Sb2SnSe5 (space group P1), -2.4% biaxial strain in the (001) plane, other dimensions held by GW (G0W0 from HSE06) => calculated electronic band gap 2.36 eV
MoRh2 (space group Immm) by LDA => density of states within about 0.2 eV of the Fermi energy 1.087 states/eV per atom, average Fermi velocity 3.831 10⁵ m/s
BaPd5 (space group P6/mmm) by GGA-PBEsol => C33 226.8 GPa, C44 59.48 GPa, Poisson's ratio (Voigt–Reuss–Hill average) 0.322, v_L (polycrystal) 4.357 km/s, aggregate shear-wave velocity V_S 2.231 km/s, θ_D^el 280.4 K
CdGeSe2 (space group P4/mmm) by r²SCAN => volume per atom 22.6 Å³/atom
NaHS (space group I4/m), -2.4% biaxial strain in the (001) plane by r²SCAN => lattice constant a 7.131 Å, c 7.844 Å, calculated density 1.867 g/cc, avg. NN distance r_NN 1.860 Å, shortest H nearest-neighbour distance 1.357 Å, longest H–neighbour distance in the first coordination sphere 1.357 Å; vs observed: unstrained NaHS (rhombohedral, R-3m): density 1.79 g/cm³
HfZr3Ga4 (space group Cm) by GGA-PBEsol => calculated electronic band gap 0.00 eV
Ba2RuZnO6 (space group Fm-3m) by HSE (remark: not the ground state) => formation energy -1.83 eV per atom
WAlS4 (space group P21/c) by AM05 => formation energy -0.57 eV per atom